Simulation summary

Formula  Symmetry  System  Theory  Remark  Seebeck coefficient at 600 K (doping 1e+18 per cm³) [μV/K]  Seebeck coefficient at 600 K (doping 1e+19 per cm³) [μV/K]  Seebeck coefficient at 600 K (doping 1e+20 per cm³) [μV/K]  Seebeck coefficient at 600 K (doping 1e+21 per cm³) [μV/K]
Ba2ZnUO6  Fm-3m  electrons in the conduction band  r²SCAN with spin–orbit coupling  The undoped crystal's own electrons and holes change the coefficient by 10 μV/K or more up to 10¹⁹ per cm³ at 900 K, and the second set's often at heavier doping and lower temperature too. Those values, of which some even have their sign reversed, hang on the gap, and on giving electrons and holes the same relaxation time. r2SCAN usually makes a gap too narrow. HSE06 gives these bands a gap of 3.27 eV; The electrons are so heavy that they may hop rather than move in bands, which the calculation assumes  -817  -618  -420  -215
Ba2BiO4  P1  p-type carriers  r²SCAN with spin–orbit coupling  The undoped crystal's own electrons and holes change the coefficient by 10 μV/K or more up to 10¹⁹ per cm³ at 300 K, up to 10²⁰ at 600 K and up to 10²⁰ at 900 K, and the second set's often at heavier doping and lower temperature too. Those values, of which some even have their sign reversed, hang on the gap, and on giving electrons and holes the same relaxation time. r2SCAN usually makes a gap too narrow. HSE06 gives these bands a gap of 0.59 eV  -103  -18  187  42